Task: estimate the r²SCAN on r²SCAN+rVV10 geometries result for a polar o-phase (Pca21) ZrO2 (001) film with 6 layers of metal ions and vacuum on both sides (tin substituted for zirconium in the surface cation layer on the positive polar side, 1 per 53 Å² (1×2) cell, each cell with 2 OH⁻ added on the positive side and 2 H⁺ on the negative, polar axis along c) (remark: the same calculation in r2SCAN+rVV10 missed its lab check).
Answer: segregation energy from the film's middle (negative if favorable) -0.482 eV per Sn